According to PET-OMat-S (machine-learned potential), CuInPI in I212121 (-1.5% biaxial strain in the (100) plane) has a strain energy per atom of 1.813 meV atom⁻¹ and a mean in-plane normal stress in the tension-positive convention of -0.704 GPa.